Formula; Space group; System; Functional; Surface formation energy [J m⁻²]
ScBa3Te2Se3(21-30) surface; P63/mcm, no. 193; -; r2SCAN+rVV10; 0.60
HfIrSi; Pnma; (210) surface; r2SCAN; 2.20